DFT results

Task: estimate the DFT-PBEsol result for ScNbCo4 (F-43m).
Answer: calculated band gap 0.0 eV

Task: estimate the PBEsol+DMFT at 600 K with a fixed double counting result for NiZr3S6 (R-3) (double counting: fixed, kelvin: 600).
Answer: magnetic ions' share of the states at the poorer edge of the gap by DMFT, taken as 0 if there is no gap or a wide band sets it 0.0 %

Task: estimate the r2SCAN+rVV10 result for LuN2Sc (P4/mmm).
Answer: magnetic moment 0.0 μB/atom

In the lab, CuCl (F-43m) shows a cohesive energy of 143 kcal/mol. In the lab, CuCl (cubic, F-43m) shows a density of 4.14 g/cm³ (298 K).
Q: What does DFT-r2SCAN give for CuCl (P63)?
A: The density is 2.80 g/cm³ and the cohesive energy is 3.12 eV/atom.

Q: What does r2SCAN+D4 give for SiI2ClF5 (Cm)?
A: The density is 3.13 g/cm³.

Q: What does DFT-r2SCAN give for stranskiite (As2CuO8Zn2)?
A: The largest atomic moment is 0.69 μB, the magnetisation is 0.00 T and the lead of parallel spins over the best other order is -1 meV per magnetic atom.

Q: What does DFT-r2SCAN give for NpRh2Si2 (I4/mmm)?
A: The largest atomic moment is 3.63 μB, the magnetisation is 0.00 T, the size of the spin polarisation at Fermi level is 0.0 % and the lead of parallel spins over the best other order is -8 meV per magnetic atom.

Task: estimate the r2SCAN+rVV10 result for K2O6Sr5 (R-3m).
Answer: formation energy -2.6 eV/atom